DFT results

| formula | symmetry | case | functional | remark | result |
|---|---|---|---|---|---|
| Ni3Ir2Co4 | C2/m, monoclinic | - | hybrid DFT (HSE06) | doubtful: the cell isn't fully relaxed | volume 12.7 Å³/atom |
| In4LaCd | P4/mmm | - | DFT (r2SCAN) | - | volume 26.7 Å³/atom |
| Sc2RuFe | P4/mmm | - | DFT (r2SCAN) | - | density of states within about 0.2 eV of the Fermi level 0.694 states/eV per atom; spin polarisation near the Fermi level -58.94 %; largest spin moment on one atom 2.658 μB |
| PtRhB2 | I-4m2 | at 3 GPa | OFR2 | - | volume 13.2 Å³/atom |